First-principles data

Calculations on C2H6 on dehydrated amorphous SiO2 with strained, exposed Si and 1.4 free OH/nm² (0.69 intact molecules per nm²) with r2SCAN+rVV10 (remark: one small patch, and a learned potential made the glass; the surface is metastable, as it has a lower form) yield a shortest nonbonded distance from adsorbate C to surface H of 2.35 Å, a largest change in C-H bond length on adsorption of 0.004 Å and a largest change in C-C bond length on adsorption of 0.001 Å.
Calculations on propene adsorbed on hydroxylated α-Al2O3(0001), with 15.3 bridging OH per nm² (0.73 intact molecules per nm²) with r2SCAN+rVV10 yield a shortest nonbonded distance from adsorbate C to surface H of 2.39 Å.